First-principles data

HfZrAg2 (110) surface [P4mm], 12.1 Å film; DFT-PBEsol; surface energy 1.72 J/m²